Pd5PtAg2 in No. 71 by GGA-PBEsol → density of states within about 0.4 eV of the Fermi level 1.042 states/eV per atom, shear modulus (Hill average) 65.92 GPa, Young's modulus (Hill average) 177.5 GPa, highest zone-centre vibration of the computed cell 232.2 cm⁻¹, energy of mixing from Pd3Ag and Pt3Ag in the Cmmm structure -17.14 meV/atom, Poisson's ratio (Hill average) 0.346
Mg3Sc6Hf2Ti in Cmmm by optB86b-vdW → density of states within about 0.4 eV of the Fermi level 1.121 states/eV per atom
NiCuSn4 in No. 123 by r²SCAN → density of states within about 0.4 eV of the Fermi level 0.386 states/eV per atom
Pt2CuAl3 in No. 123 by LAK → density of states within about 0.4 eV of the Fermi level 0.269 states/eV per atom
ordered Sr3Mg1.5Zn0.5Cu in No. 65 by GGA-PBEsol → density of states within about 0.4 eV of the Fermi level 0.805 states/eV per atom, shear modulus (Hill average) 16.06 GPa, Young's modulus (Hill average) 39.90 GPa, highest zone-centre vibration of the computed cell 169.6 cm⁻¹, energy of mixing from Sr2MgZn and Sr2MgCu in the P4/mmm structure 3.102 meV/atom, Poisson's ratio (Hill average) 0.242
ordered Y2In1.5Ga0.5Se in No. 6 by HSE → density of states within about 0.4 eV of the Fermi level 0.197 states/eV per atom, energy of mixing from Y2Ga2Se and Y2In2Se in the R-3m structure 9.150 meV/atom
Sr3NbSn2O9 in No. 164, at the lattice parameters of Ba3NbSn2O9 by HISS → density of states within about 0.4 eV of the Fermi level 0.189 states/eV per atom
Ti3GaN in P4/mbm by TM → density of states within about 0.4 eV of the Fermi level 0.796 states/eV per atom
Ti3InN in No. 221 by WC → density of states within about 0.4 eV of the Fermi level 1.098 states/eV per atom
FeTe in P63/mmc by GGA-PBEsol → density of states within about 0.4 eV of the Fermi level 0.905 states/eV per atom, spin polarisation near the Fermi level -19.64 %, largest spin moment on one atom 1.526 μB; vs lab value: FeTe (P4/nmm): ordered moment 2 μB (for Fe, approximate, slightly off-stoichiometric)
PtRh4Au4 in No. 139 by HSE (remark: doubtful) → density of states within about 0.4 eV of the Fermi level 0.572 states/eV per atom, energy of mixing from Pt5Au4 and Rh5Au4 in the I4/mmm structure -67.73 meV/atom
Ru2CuPtO8 in No. 71, -1.5% biaxial strain parallel to (100), zero out-of-plane strain by GGA-PBEsol → density of states within about 0.4 eV of the Fermi level 0.619 states/eV per atom, energy relative to the unstrained cell 7.056 meV/atom, mean in-plane stress, positive in tension -7.614 GPa
VTaO4 in No. 109 by GGA-PBEsol → density of states within about 0.4 eV of the Fermi level 0.354 states/eV per atom, spin polarisation near the Fermi level 94.01 %, highest zone-centre vibration of the computed cell 797.2 cm⁻¹, largest spin moment on one atom 1.496 μB
Sc3ZnIn2 in No. 123 by DFT-LDA → density of states within about 0.4 eV of the Fermi level 0.715 states/eV per atom
WS3 in P6/mmm by DFT-LDA → density of states within about 0.4 eV of the Fermi level 0.520 states/eV per atom, highest zone-centre vibration of the computed cell 488.3 cm⁻¹
Zr2FeZn3 in R-3m by OFR2 → density of states within about 0.4 eV of the Fermi level 0.780 states/eV per atom, largest spin moment on one atom 2.150 μB
K2SrLa3Ca6 in I4mm by r²SCAN → density of states within about 0.4 eV of the Fermi level 1.264 states/eV per atom, highest zone-centre vibration of the computed cell 160.5 cm⁻¹
NaCl-type gallium(II) telluride by MS2 → density of states within about 0.4 eV of the Fermi level 0.354 states/eV per atom
YCo4Sn in No. 65 by GGA-PBEsol → density of states within about 0.4 eV of the Fermi level 1.367 states/eV per atom, spin polarisation near the Fermi level -49.00 %, shear modulus (Hill average) 64.41 GPa, Young's modulus (Hill average) 166.0 GPa, highest zone-centre vibration of the computed cell 300.1 cm⁻¹, largest spin moment on one atom 1.222 μB
Pd3In in No. 166 by revTPSS → density of states within about 0.4 eV of the Fermi level 0.787 states/eV per atom
Mg4NbS3O2 in No. 8 by HSE → density of states within about 0.4 eV of the Fermi level 0.333 states/eV per atom
LaAg2In2 in No. 69 by r²SCAN → density of states within about 0.4 eV of the Fermi level 0.579 states/eV per atom, highest zone-centre vibration of the computed cell 184.2 cm⁻¹
CuSb2 in Pnnm by GGA-PBEsol → density of states within about 0.4 eV of the Fermi level 0.467 states/eV per atom
L10 MnPd in No. 123, ε_[110] = -2.25%, uniaxial by GGA-PBEsol → density of states within about 0.4 eV of the Fermi level 0.567 states/eV per atom, highest zone-centre vibration of the computed cell 229.2 cm⁻¹, largest spin moment on one atom 3.825 μB, energy relative to the unstrained cell 3.934 meV/atom, uniaxial stress, positive in tension -3.634 GPa; vs lab value: unstrained MnPd (CuAuI type, P4/mmm): ordered moment 4.4 μB (for Mn, 298 K, neutron diffraction)
Ca2AlF8 in No. 12, under +1.5% shear between [100] and [010] by HSE → density of states within about 0.4 eV of the Fermi level 0.336 states/eV per atom, energy relative to the unstrained cell 0.132 meV/atom, shear stress 0.314 GPa
YZrIr2Ga in F222 by WC → density of states within about 0.4 eV of the Fermi level 0.688 states/eV per atom
LaPt2Ag2 in Fmmm by AM05 → density of states within about 0.4 eV of the Fermi level 0.395 states/eV per atom
Sc6Se3Te2O in No. 12 by r²SCAN+D3(BJ) → density of states within about 0.4 eV of the Fermi level 0.518 states/eV per atom, energy of mixing from Sc2SeTe and Sc2SeO in the R-3m structure 90.95 meV/atom
CuSn in No. 10 by GGA-PBEsol → density of states within about 0.4 eV of the Fermi level 0.405 states/eV per atom
AuAg2Zn in No. 12 by DFT-LDA → density of states within about 0.4 eV of the Fermi level 0.274 states/eV per atom
Ti2CO in P-3m1, on the lattice of Ti2CN by r²SCAN → density of states within about 0.4 eV of the Fermi level 0.476 states/eV per atom
ordered Hf2Se0.5S0.5 in No. 38 by AM05 → density of states within about 0.4 eV of the Fermi level 0.458 states/eV per atom